FePdNi2 (space group Pmm2, No. 25), shear strain of +1.5% between the [010] and [100] directions by EAM (force field) => energy relative to the unstrained structure 0.724 meV/atom, shear stress 1.265 GPa
MoWS4 (space group C2/m), +0.5% biaxial strain in the (100) plane by MACE-MPA-0+D3(BJ) (machine-learned potential) => energy relative to the unstrained structure 0.941 meV/atom, mean in-plane normal stress in the tension-positive convention 1.662 GPa
BiScSeTe2, 2D sheet, uniaxial Δa/a0 = +4.8%, with a the shortest lattice vector by CHGNet 0.3.0 (machine-learned potential) => energy relative to the unstrained structure 4.035 meV/atom, uniaxial membrane stress (negative in compression) 0.944 N/m
WRuO4 (space group P-421m, No. 113), (001) in-plane biaxial strain of +3%, no out-of-plane cell relaxation by PET-OMat-S (machine-learned potential) => energy relative to the unstrained structure 32.39 meV/atom, mean in-plane normal stress in the tension-positive convention 13.98 GPa
Cd2SSe (space group P-6m2), +2.4% biaxial strain in the (0001) plane, other dimensions held by SevenNet-0 (machine-learned potential) => energy relative to the unstrained structure 10.23 meV/atom, mean in-plane normal stress in the tension-positive convention 2.857 GPa
SnGe4Si (space group C2, No. 5), shear strain of +5.4% between the [100] and [010] directions by PET-OMAD-S (machine-learned potential) => energy relative to the unstrained structure 9.103 meV/atom, shear stress 2.494 GPa
SnS2 (space group Fd-3m, No. 227), -1% uniaxial strain parallel to [110] by revTPSS => energy relative to the unstrained structure 0.538 meV/atom, uniaxial normal stress (compression negative) -0.731 GPa
bunsenite (NiO), (110) in-plane biaxial strain of -3%, no out-of-plane cell relaxation by MACE-MPA-0 (machine-learned potential) => energy relative to the unstrained structure 25.51 meV/atom, mean in-plane normal stress in the tension-positive convention -14.90 GPa
Mg5Cd2O7 (space group C2/m, No. 12), (001) in-plane biaxial strain of -3%, no out-of-plane cell relaxation by PET-OMat-S (machine-learned potential) => energy relative to the unstrained structure 22.30 meV/atom, mean in-plane normal stress in the tension-positive convention -11.72 GPa
Co3Pd2Ni3 (space group Pm), +2% biaxial strain in the (001) plane, other dimensions held by MACE-MPA-0 (machine-learned potential) => energy relative to the unstrained structure 12.83 meV/atom, mean in-plane normal stress in the tension-positive convention 7.883 GPa
SrFeO2 (space group P4/mmm, No. 123), (001) in-plane biaxial strain of +2.4%, no out-of-plane cell relaxation by PET-OMat-S (machine-learned potential) => energy relative to the unstrained structure 15.50 meV/atom, mean in-plane normal stress in the tension-positive convention 7.051 GPa
ordered Si0.25Ge0.75 (space group P-4m2, No. 115), biaxial ε∥ = +1.2%, (001) plane by GFN1-xTB (tight binding) => energy relative to the unstrained structure 2.316 meV/atom, mean in-plane normal stress in the tension-positive convention 1.272 GPa
BaSrRu2O6 (space group Amm2, No. 38), -0.5% uniaxial strain parallel to [001] by MACE-MPA-0 (machine-learned potential) => energy relative to the unstrained structure 0.143 meV/atom, uniaxial normal stress (compression negative) -0.705 GPa
Al8P2As3Sb3 (space group P3m1, No. 156), -2.4% uniaxial strain parallel to [0001] by PET-MAD-S 1.6 (machine-learned potential) => energy relative to the unstrained structure 5.701 meV/atom, uniaxial normal stress (compression negative) -3.067 GPa
zinc blende InAs, -0.75% uniaxial strain parallel to [111] by GFN1-xTB (tight binding) => energy relative to the unstrained structure 0.234 meV/atom, uniaxial normal stress (compression negative) -0.363 GPa
SnSi2Ge3 (space group P3m1, No. 156), biaxial ε∥ = +0.5%, (0001) plane by GFN1-xTB (tight binding) => energy relative to the unstrained structure 0.464 meV/atom, mean in-plane normal stress in the tension-positive convention 0.647 GPa